Simulation summary

Calculations on orthorhombic BF6P (space group P212121, no. 19) (element: P) with the Bethe-Salpeter equation for an X-ray absorption spectrum (on r²SCAN's bands) yield a BSE absorption cross-section at the first P K-edge peak of 1.24 Mb.